Crystal, Case, Theory, Remark, Result
defect complex of an oxygen vacancy and an added hydrogen atom near the a-Al2O3/a-SiO2 heterointerface, "in the amorphous Al2O3, 0.6 Å away from interface 1", r2SCAN meta-GGA, one site in one model; one charge is only metastable; the passivant doesn't stay bonded at the defect; includes a wider rearrangement of the stack; its depth differs with its charge; the same calculation in HSE06 missed its lab check, thermodynamic charge-state transition energy (+2/+1) measured from the valence band top of amorphous Al2O3 -2.11 eV
"near-interfacial V_O in an amorphous Al2O3/In3GaZn2O8 bilayer, both layers amorphous", "interface 2, depth 0.6 Å into a-In3GaZn2O8, CN(Al) = 1, CN(Ga) = 1, CN(In) = 1", HSE06 hybrid DFT, one site in one model; one charge is only metastable; the glass itself may hold the carrier; not converged with the cell's size; a lower structure may be missing; this method missed its lab check, "thermodynamic charge-state transition energy (+2/0) measured from the valence band top of amorphous Al2O3 3.14 eV; separation between the amorphous Al2O3 conduction-band edge and the +2/0 trap level, EC − Et 2.30 eV"
As on Ga's site near the interface of Al2O3 on As-terminated In0.5Ga0.5As(001), "8.4 Å into the In0.5Ga0.5As from interface 2, the lower As-terminated (001) face of In0.5Ga0.5As against Al2O3, at a site bonded to 4 As", HSE06 hybrid DFT, one site in one model; this method missed its lab check, "thermodynamic charge-state transition energy (+1/0) measured from the valence band top of amorphous Al2O3 4.04 eV; separation between the amorphous Al2O3 conduction-band edge and the +1/0 trap level, EC − Et 1.40 eV"
"near-interface V_O, a-Al2O3 on bixbyite In2O3(001)", "2.4 Å into the bixbyite In2O3 from interface 1, at a site bonded to 4 In", HSE06 hybrid DFT, one site in one model; one charge is only metastable; this method missed its lab check, "thermodynamic charge-state transition energy (+2/0) measured from the valence band top of amorphous Al2O3 2.92 eV; separation between the amorphous Al2O3 conduction-band edge and the +2/0 trap level, EC − Et 2.52 eV; ε(+1/0) above EV of bixbyite In2O3 2.68 eV; transition level below conduction band of bixbyite In2O3 (+1/0) -0.08 eV; thermodynamic charge-state transition energy (+1/0) measured from the valence band top of amorphous Al2O3 2.83 eV; separation between the amorphous Al2O3 conduction-band edge and the +1/0 trap level, EC − Et 2.61 eV"